formula & system & functional & remark & result \\
\hline
amorphous phase of Ti$_{80}$Si$_{20}$ & melt-quenched & PBEsol & a learned potential made the glass & typical spacing between each silicon atom and the closest other silicon atom 3.55 Å; typical nearest-neighbour distance from Si to Ti 2.53 Å; typical spacing between each titanium atom and the closest other titanium atom 2.65 Å \\
amorphous phase of YSi & melt-quenched & PBEsol & a learned potential made the glass & typical spacing between each silicon atom and the closest other silicon atom 2.42 Å; typical nearest-neighbour distance from Si to Y 2.82 Å; typical spacing between each yttrium atom and the closest other yttrium atom 3.38 Å \\
amorphous phase of Ta$_{48}$Si$_{12}$N$_{40}$ & melt-quenched & PBEsol & a learned potential made the glass & typical spacing between each silicon atom and the closest other silicon atom 2.62 Å; typical nearest-neighbour distance from Si to N 2.96 Å; typical nearest-neighbour distance from Si to Ta 2.57 Å; typical spacing between each nitrogen atom and the closest other nitrogen atom 2.64 Å; typical nearest-neighbour distance from N to Ta 2.05 Å; typical spacing between each tantalum atom and the closest other tantalum atom 2.87 Å \\